Simulation summary

ZrPt4Pd [#63], (0 1 0) surface plane, slab thickness = 5.9 Å by LDA => density of electronic states g(E) within roughly 0.2 eV on either side of the Fermi level 0.801 states/eV per atom